DFT results

[r2SCAN on HSE06 geometries] 4H-silicon carbide, As–vacancy defect pair (As_Si–Vac_C), polytype: 4H, defect charge: 0, total spin: 1/2, Si site: hexagonal, C site: quasi-cubic, approx. defect point group: Cs: net spin on all the As atoms = 0.03 electrons, net spin on all the C atoms = 0.30 electrons, net spin on all the Si atoms = 0.67 electrons
[DD-PBE0 on HSE06 geometries] Si (silicon), As–C defect pair (As_Si–C_i), charge state 0, total spin 1/2, point group approx. Cs (remark: sensitive to the k-mesh): net spin on all the As atoms = 0.00 electrons, net spin on all the C atoms = 0.55 electrons, net spin on all the Si atoms = 0.45 electrons